| Crystal | Space group | Case | Functional | Remark | Result | lab value |
|---|---|---|---|---|---|---|
| GaClBrI | #11 | - | PET-MAD-S 1.6+D3(BJ) (machine-learned potential) | - | shear modulus (Hill average) 3.96 GPa; Young's modulus (Hill average) 10.05 GPa; Poisson's ratio (Hill average) 0.269 | - |
| BeAg2I4 | #121 | - | GFN1-xTB (tight binding) | without LO-TO splitting | top optical phonon 523 cm-1 | - |
| GaWO4F | #129 | - | PET-OMat-S (machine-learned potential) | - | shear modulus (Hill average) 42.71 GPa; Young's modulus (Hill average) 108.3 GPa; elastic constant C11 200.6 GPa; elastic constant C12 75.92 GPa; elastic constant C13 55.56 GPa; elastic constant C33 63.26 GPa | - |
| InLuZn | P-62m | on the lattice of MgLuZn | PBEsol | - | density of states within about 0.2 eV of the Fermi level 0.560 states/eV per atom | - |
| strontium metavanadate | #12 | +2.4% biaxial strain in (010), no Poisson relaxation | PBEsol | without LO-TO splitting | top optical phonon 923 cm-1 | - |
| Ni6TaSb | #65 | - | PET-OMat-S (machine-learned potential) | - | volume 12.6 Å³/atom | - |
| Ga3AlAs4 | #8 | - | HSE06 | - | computed smallest direct gap 1.131 eV | Ga0.75Al0.25As (alloy, F-43m): band gap 1.81 eV (film, 300 K, direct, reflectivity) |
| AuFe2Zn | #123 | - | PBEsol | - | bulk modulus 174 GPa | - |